Simulation summary

| Compound | System | Functional | CQ(⁴³Ca) [MHz] | N↑ − N↓ in the atom's Voronoi cell [electrons] |
|---|---|---|---|---|
| aluminium nitride | Ca_Al–Zr_Al pair, charge -1, spin 1/2, about Cs symmetry, nucleus: Ca with 4 N at 2.19 to 2.26 Å, part of the defect, 3.23 Å from the atom with the most spin | PBEsol on HSE06 geometries | -1.19 | 0.037 |